{"compound": "Mg5Ta3N8", "space_group": "No. 166", "method": "r2SCAN", "electrons per atom (filled shells, Ta 5d)": 2.8, "band centre from the Fermi level (filled shells, Ta 5d) [eV]": -5.47, "electrons per atom (filled shells, N 2p)": 4.5, "band centre from the Fermi level (filled shells, N 2p) [eV]": -4.55}